Simulation summary

Crystal  System  Method  Remark  Dissociation energy (T = 0 K) [eV]
gas-phase dissociation CrCp(CO)2(NO)⁻ → CrCp(CO)(NO)⁻ + CO  -  ωB97M-V//ωB97X-D3(BJ)  not checked against measurements; the double hybrid and the other functionals disagree; spin-contaminated  0.90
gas-phase dissociation MoCl(NCMe)2⁺ (rearranged) → MoCl(NCMe)⁺ + MeCN  NCMe: acetonitrile  ωB97M-V//ωB97X-D3(BJ)  not checked against measurements; unsure, as CCSD(T) disagrees  2.00
gas-phase dissociation Co(SiH3)(CO)3⁻ (rearranged) → Co(SiH3)(CO)2⁻ + CO  -  ωB97M-V//ωB97X-D3(BJ)  not checked against measurements; unsure, as CCSD(T) disagrees; the double hybrid and the other functionals disagree  1.46
gas-phase dissociation SiCl(NMe2)2⁺ → SiCl(NMe2) + NMe2⁺ (rearranged)  -  ωB97M-V//ωB97X-D3(BJ)  not checked against measurements  1.87
gas-phase dissociation PtCpMe3⁺ → PtMe3⁺ + Cp  -  ωB97M-V//ωB97X-D3(BJ)  not checked against measurements  2.11
gas-phase dissociation AsCl2(OiPr)⁺ → AsCl(OiPr)⁺ + Cl  -  ωB97M-V//ωB97X-D3(BJ)  not checked against measurements; the ion is at best metastable  1.14
gas-phase dissociation LaH(OiPr)2⁻ → LaH(OiPr)⁻ + OiPr  -  ωB97M-V//ωB97X-D3(BJ)  not checked against measurements  4.71
gas-phase dissociation TeH(NHtBu)⁺ → TeH⁺ + NHtBu  -  ωB97M-V//ωB97X-D3(BJ)  not checked against measurements; the ion is at best metastable  3.45
gas-phase dissociation LaH(OEt)2⁺ (rearranged) → LaH(OEt)⁺ + OEt  -  ωB97M-V//ωB97X-D3(BJ)  not checked against measurements; a structure keeps a stray imaginary mode  2.97
the gas-phase dissociation MnCp(CO)(NH3)⁺ → MnCp(CO) + NH3⁺  -  ωB97M-V//ωB97X-D3(BJ)  not checked against measurements; a ground state's spin is unsure  5.38
gas-phase dissociation Ni(OH)(iPr-amd)⁻ → Ni(iPr-amd) + OH⁻  iPr-amd: N,N'-diisopropylacetamidinato  ωB97M-V//ωB97X-D3(BJ)  not checked against measurements  3.12
gas-phase dissociation SeH(hmds)⁻ → Se(hmds)⁻ + H  hmds: bis(trimethylsilyl)amido  ωB97M-V//ωB97X-D3(BJ)  not checked against measurements  1.65
gas-phase dissociation V(O)Et3⁻ → V(O)Et2 + C2H5⁻  -  ωB97M-V//ωB97X-D3(BJ)  not checked against measurements  3.76
gas-phase dissociation Hf(iPr)(NMe2)3⁺ → Hf(NMe2)3⁺ + iPr  -  ωB97M-V//ωB97X-D3(BJ)  not checked against measurements  1.40
the gas-phase dissociation MoF5(NiPr2)⁻ → MoF5 + NiPr2⁻  -  ωB97M-V//ωB97X-D3(BJ)  not checked against measurements  4.63
gas-phase dissociation GaCl2(hfac)⁻ → GaCl2⁻ + hfac  hfac: hexafluoroacetylacetonato  ωB97M-V//ωB97X-D3(BJ)  not checked against measurements  4.00
gas-phase dissociation Ga(NH2)(NHtBu)2⁻ → Ga(NHtBu)2 + NH2⁻  -  ωB97M-V//ωB97X-D3(BJ)  not checked against measurements; the ion is at best metastable  3.01
gas-phase dissociation As(NH2)(NHtBu)2⁺ → As(NHtBu)2⁺ + NH2  -  ωB97M-V//ωB97X-D3(BJ)  not checked against measurements  1.16
gas-phase dissociation In(OH)(Me-amd)2⁺ → In(Me-amd)2⁺ + OH  Me-amd: N,N'-dimethylacetamidinato  ωB97M-V//ωB97X-D3(BJ)  not checked against measurements  1.72
gas-phase dissociation TiCl3(hmds)⁻ → TiCl3 + hmds⁻  hmds: bis(trimethylsilyl)amido  ωB97M-V//ωB97X-D3(BJ)  not checked against measurements  3.57
the gas-phase dissociation TaCl4(Me-amd)⁻ → TaCl4 + Me-amd⁻  Me-amd: N,N'-dimethylacetamidinato  ωB97M-V//ωB97X-D3(BJ)  not checked against measurements  4.34
gas-phase dissociation TeMe(NEt2)⁻ (in loosely held pieces) → Te(NEt2)⁻ + CH3  -  ωB97M-V//ωB97X-D3(BJ)  not checked against measurements  0.80
gas-phase dissociation MgCp(tBu)⁺ → MgCp⁺ + tBu  -  ωB97M-V//ωB97X-D3(BJ)  not checked against measurements  1.63
the gas-phase dissociation Ti(NCO)(NMe2)3⁻ → Ti(NMe2)3⁻ + NCO  -  ωB97M-V//ωB97X-D3(BJ)  not checked against measurements; a ground state's spin is unsure  5.78
the gas-phase dissociation Co(NH2)(iPr-amd)⁻ → Co(NH2) + iPr-amd⁻  iPr-amd: N,N'-diisopropylacetamidinato  ωB97M-V//ωB97X-D3(BJ)  not checked against measurements; spin-contaminated  2.48
gas-phase dissociation WOCl4(thf)⁺ → WCl4(thf)⁺ + O  thf: tetrahydrofuran  ωB97M-V//ωB97X-D3(BJ)  not checked against measurements  3.50
the gas-phase dissociation Pt(CO)3(SMe2)⁺ → Pt(CO)2(SMe2) + CO⁺  -  ωB97M-V//ωB97X-D3(BJ)  not checked against measurements  7.53
gas-phase dissociation CoCp(SMe2)⁺ → CoCp⁺ + Me2S  -  ωB97M-V//ωB97X-D3(BJ)  not checked against measurements  2.22
gas-phase dissociation Ta(CH2SiMe3)Cl4⁻ → TaCl4⁻ + CH2SiMe3  -  ωB97M-V//ωB97X-D3(BJ)  not checked against measurements; a ground state's spin is unsure  2.97
the gas-phase dissociation NbO(OH)(OiPr)2⁺ → NbO(OH)(OiPr)⁺ + OiPr  -  ωB97M-V//ωB97X-D3(BJ)  not checked against measurements  2.61
the gas-phase dissociation Pt(CO)2(NCMe)⁺ (rearranged) → Pt(CO)(NCMe)⁺ + CO  NCMe: acetonitrile  ωB97M-V//ωB97X-D3(BJ)  not checked against measurements  1.02
gas-phase dissociation SbCl2(OSiMe3)⁻ → SbCl2 + OSiMe3⁻  -  ωB97M-V//ωB97X-D3(BJ)  not checked against measurements  2.54